DFT results

1. BiGaO3 (Pmc2_1): r²SCAN mean electron effective mass 0.45 electron masses
2. Ce4ThO10 (I4/m): r²SCAN mean electron effective mass 18.00 electron masses
3. Ag2F5 (P-1): r²SCAN mean electron effective mass 1.90 electron masses
4. SrMnF6 (R-3): r²SCAN+U mean electron effective mass 7.50 electron masses
5. LiCaAlF6 (P-31c): r²SCAN mean electron effective mass 0.60 electron masses
6. CsAuF4 (Immm): r²SCAN mean electron effective mass 3.80 electron masses
7. Zn3BeTe4 (I-42m): r²SCAN+rVV10 mean electron effective mass 0.28 electron masses
8. RbMnHP3O10 (C2): r²SCAN+U mean electron effective mass 1.10 electron masses